* near-interface Si dangling bond with three O back-bonds at SiO2/Si(110), z = 4.3 Å into amorphous SiO2, with z = 0 at interface 2: TASK (remark: one site in one model; one charge is only metastable; the same calculation in HSE06 missed its lab check) transition level above valence band of Si (+1/0) -0.03 eV, transition level above valence band of Si (0/-1) 2.06 eV
* trisilylamine adsorbed on amorphous Si3N4 with 4.3 NH2 and 4.3 NH per nm², coverage 0.86 per nm², intact: r2SCAN+rVV10 (remark: one small patch, and a learned potential made the glass; the surface is metastable, as it has a lower form) net Bader charge on the adsorbate -0.05 e, vacuum level shift on adsorption 0.49 eV
* gaseous HfCl3(NHtBu)⁻, doublet, anion of: (tert-butylamido)trichlorohafnium: ωB97X-D3(BJ) Hirshfeld charge on the Hf atom 0.38 e, least positive Hirshfeld charge on one Cl atom -0.36 e, most positive Hirshfeld charge on one Cl atom -0.34 e, Hirshfeld charge on the tert-butylamido ligand -0.32 e, Hirshfeld spin population on the Hf atom 0.82, Hirshfeld spin population on each Cl atom 0.04
* the gas-phase dissociative electron attachment e⁻ + PbI2 → PbI + I⁻: B2GP-PLYP-D3(BJ)//ωB97X-D3(BJ) (remark: not checked against measurements) thermochemical threshold energy at 0 K -0.53 eV
* O in place of one Si atom in the top plane of the Si-terminated C49-TiSi2(021) surface, axes a < c < b, O relaxes off the site: rev-vdW-DF2 (remark: the real surface would probably be partly covered by its own adatoms) height of O above the clean surface's top atoms 0.17 Å, displacement of O from the lattice site 2.06 Å, distance from O to the nearest Si 1.73 Å, distance from O to the nearest Ti 2.03 Å, Bader charge of O -1.40 e, largest displacement of a host atom 0.27 Å
* reaction Mo(N(CH3)2)4(g) + 2 N2H4(g) → Mo(s) + 8 HCN(g) + 12 H2(g): CCSD(T) with measured sublimation enthalpies reaction enthalpy at 298 K 7.53 eV
* the reaction CCH2CHCH(O)CHC* → CHCH(O)CHC* + CH2C* on Ru(0001): optB88-vdW//rev-vdW-DF2 (remark: not checked against measurements) reaction energy (each species adsorbed separately) 0.09 eV
* Si dangling bond with two Si and one O back bonds near the Si(001)/Al2O3 interface, 0.6 Å into the Si from interface 1, the upper (001) face of Si against Al2O3, total charge 0, reaction: Si• + H2O → Si-OH + H: DFT-r2SCAN (remark: one path at one site in one model; the released atom ends up bonded, not free; an end point may not be fully relaxed; not checked against measurements) energy of the final state relative to the neutral dangling bond alone and H2O in the gas -0.69 eV
* amorphous InGaZnO4, O atom (neighbours Ga at 1.89 Å (which has 4 O), Ga at 2.05 Å (5 O), In at 2.32 Å (5 O), In at 2.35 Å (5 O); 2.8 Å from the defect) at an O vacancy (charge 0; the missing O was bonded to 3 In and 1 Zn; nearest metals Zn at 1.6 Å, In at 1.6 Å, In at 2.3 Å, In at 2.5 Å and Ga at 3.6 Å), 1 eV broadening, energy scale calibrated to ZnO's measured peak: r2SCAN with a full core hole (remark: such values missed their lab check; a learned potential made the glass) onset of the O K-edge absorption (where the cross-section reaches 0.25 Mb) 531.72 eV, centroid of the O K-edge absorption (over 528 to 548 eV) 538.45 eV, peak energy of the O K-edge absorption (1st of 2 peaks) 535.1 eV, peak energy of the O K-edge absorption (2nd of 2 peaks) 537.8 eV
* amorphous SiO2 surface with an OH density of 4.1 nm⁻², reaction O-H* + MoCl5 → O-MoCl4* + HCl at a full inhibitor layer of dichlorodimethylsilane (bound by SiMe2Cl2 + H* → SiC2H6Cl* + HCl; 2.8 per nm²), less one molecule per cell,, A = 1.45 nm² per cell: r2SCAN+rVV10 (remark: one patch of a glass that a learned potential made; the slab has a lower form) Bader charge of the reacting O atom at the transition state -1.37 e, Bader charge of the reacting H atom at the transition state 0.51 e, Bader charge of the reacting Mo atom at the transition state 2.19 e, Bader charge of the reacting Cl atom at the transition state -0.48 e
* ScPtP (space group No. 62), r2SCAN-relaxed structure, b < a < c: LAK + Boltzmann transport with a constant relaxation time (remark: the same calculation in r2SCAN missed its lab check on Hall coefficients for a constant mean free path; its Fermi surface is small, so slight doping could change this greatly) ordinary weak-field Hall coefficient at 295 K (negative if electron-like) (field along a) 64.7 ×10⁻¹⁰ m³/C, ordinary weak-field Hall coefficient at 295 K (negative if electron-like) (field along b) 29.2 ×10⁻¹⁰ m³/C, ordinary weak-field Hall coefficient at 295 K (negative if electron-like) (field along c) -63.4 ×10⁻¹⁰ m³/C, ordinary weak-field Hall coefficient at 295 K (negative if electron-like) (averaged over directions) 10.2 ×10⁻¹⁰ m³/C
* surface reaction H2O_ads + I_ads → HI_ads + OH_ads on Si-terminated TaSi2(10-12): harmonic transition-state theory on r2SCAN+rVV10//rev-vdW-DF2 (remark: the same calculation in rev-vdW-DF2 missed its lab check on barriers; the surface itself rearranges) log10 of the forward rate constant in s⁻¹ (200 °C, per site at unit coverages) 4.4, log10 of the forward rate constant in s⁻¹ (300 °C, per site at unit coverages) 5.7, log10 of the forward rate constant in s⁻¹ (400 °C, per site at unit coverages) 6.6
* HF/Si(100)-(2×1)-Cl (one Cl bonded to each dimer atom), 0.85 intact molecules per nm²: r2SCAN+rVV10 shortest hydrogen bond (F-H···Cl, from the adsorbate's H to the acceptor) 2.14 Å, largest change in F-H bond length on adsorption 0.019 Å
* fluorinated m-ZrO2(-111) with 18.0 F/nm², ligand transfer F* + Hhfac → hfac* + HF, which hands hfac to a top Zr atom (originally bonded to 5 F and 3 O), surface area of 1.33 nm² per cell: RPBE//r2SCAN+rVV10 (remark: not checked against measurements; includes a rearrangement after desorption; the starting site has a lower form; the surface is metastable, as it has a lower form) desorption energy of the gaseous product -0.84 eV
* bare Rh(111), surface Rh atom (bonded to 9 Rh, and to 2 C of the adsorbate; 0.2 Å above the adsorbate-free surface's top heavy atom; one of 2 alike) beside intact adsorbed pyrrole, coverage 1.01 per nm²: r2SCAN on r2SCAN+rVV10 geometries Bader charge of Rh (ground state) 0.06 e, Bader charge of Rh (with the core hole, counting its charge) -0.06 e
* In-Ga-O in the amorphous phase (In:Ga at. ratio 1:1), O atom (bonded to 2 In and 1 Ga at 1.83 to 2.15 Å), quenched sample no. 3, free of defects: HSE06 on r2SCAN geometries (remark: such values missed their lab check; a learned potential made the glass) quadrupole coupling C_Q of ¹⁷O 4.98 MHz